In4GaAs2Sb3 (Imm2), (100) surface, 8.9 Å film
functional: mTASK
VBM depth below vacuum: 4.68 eV

Ca2MnBr6, two-dimensional structure
functional: LDA
VBM depth below vacuum: 6.81 eV

KCdSbCl6 (P312), (11-20) surface, 13.7 Å film
functional: N12
VBM depth below vacuum: 6.65 eV

BaWN3 (C2/m), (110) surface, 14.9 Å film
functional: mBEEF
VBM depth below vacuum: 2.73 eV

HfS2Br2, two-dimensional structure
functional: TASK
VBM depth below vacuum: 6.38 eV

KCaBiI6 (#149), (11-20) surface plane, film 15.8 angstroms in thickness
functional: HSE12s
VBM depth below vacuum: 6.90 eV

Mo3S2Se4, neutral Se vacancy (site 1 of 4) in a sheet, 27-atom cell
functional: PBEsol
remark: doubtful
VBM depth below vacuum: 5.41 eV

AcAt3, (0001)-oriented film, ≈12 Å thick, At → I substitution at the outermost At sites
functional: r²SCAN
VBM depth below vacuum: 5.86 eV

NiO2 (P63mc), sheet, 3 layers
functional: LDA
VBM depth below vacuum: 8.18 eV

BaPdS2 (Cmcm), (110) surface, 5.7 Å film
functional: HSEsol
VBM depth below vacuum: 4.22 eV

alpha-cristobalite BeF2 (P41212), (001) surface, 8.3 Å film
functional: r²SCAN
VBM depth below vacuum: 9.83 eV

Bi2Te3, neutral Te vacancy (site 3 of 3) in a sheet, 30-atom cell
functional: BLYP
VBM depth below vacuum: 4.52 eV

Sc4CSn2 (#139), (001) surface plane, film 14.8 angstroms in thickness
functional: r2SCAN+D3(BJ)-ATM
VBM depth below vacuum: 3.70 eV

Sr3Cd2P4 (C2/m), (010) surface, 6.4 Å film
functional: PBEsol
remark: doubtful: the cells may differ in a second way, such as a distortion that only some of them made, so their differences needn't come from the stated change
VBM depth below vacuum: 3.34 eV

HgIn4P4S (#160), (11-20) surface plane, film 6.2 angstroms in thickness
functional: PBEsol
VBM depth below vacuum: 5.31 eV

CdSiSb2 (I-42d), (110) surface, 6.7 Å film
functional: HSE06
VBM depth below vacuum: 5.12 eV

At2Br (#5), two-dimensional structure, layer count 3
functional: r2SCAN+D3(BJ)
VBM depth below vacuum: 6.15 eV

Rb2PdCl3I (#38), (110) surface plane, film 10.3 angstroms in thickness
functional: sX-LDA
VBM depth below vacuum: 6.14 eV

BaSn2O3 (Imma), (001) surface, 5.1 Å film
functional: HSE06
VBM depth below vacuum: 4.73 eV

ordered HfPtS1.5Se2.5, neutral V_Se center (site 2 of 3) in a sheet, 36 atoms per supercell
functional: PBEsol
remark: doubtful
VBM depth below vacuum: 5.44 eV

CdBr2 (#166), two-dimensional structure, layer count 2
functional: r2SCAN+rVV10
VBM depth below vacuum: 7.56 eV

Ag2SnS2Se (#36), (100) surface plane, film 12.2 angstroms in thickness
functional: vdW-DF3-opt1
VBM depth below vacuum: 5.51 eV

Ba3In2As4 (C2/m), (110) surface, 12.5 Å film
functional: PBEsol
VBM depth below vacuum: 3.64 eV

AcPtI, neutral V_Pt center in a sheet, 24 atoms per supercell
functional: r²SCAN
VBM depth below vacuum: 4.24 eV

PuOF (#129), (100) surface plane, film 9.8 angstroms in thickness
functional: HSE06
VBM depth below vacuum: 3.12 eV

AgSbS2 (P2/c), (001) surface, 10.8 Å film
functional: PBEsol
VBM depth below vacuum: 5.29 eV

ordered In0.5Al0.5P0.25As0.75 (#156), (11-20) surface plane, film 6.2 angstroms in thickness
functional: HSE06
VBM depth below vacuum: 5.79 eV

InP (#136), (001) surface plane, film 6.2 angstroms in thickness
functional: HISS
VBM depth below vacuum: 5.69 eV
experiment: InP (phase not stated): ionisation energy = 5.69 eV (photothreshold)

Li2TlAsI6 (#148), (11-20) surface plane, film 10.8 angstroms in thickness
functional: MS2
VBM depth below vacuum: 6.25 eV

In2AlPSb2 (#119), (100) surface plane, film 6.6 angstroms in thickness
functional: HISS+SOC
VBM depth below vacuum: 5.24 eV

In2BP3 (#119), (100) surface plane, film 3.7 angstroms in thickness
functional: HSE06
VBM depth below vacuum: 5.02 eV

SnTaNbO6 (Cm), (010) surface, 7.7 Å film
functional: r²SCAN
VBM depth below vacuum: 6.32 eV